- Si6C6H7 (Cm): DFT (r2SCAN) volume 10.8 Å3/atom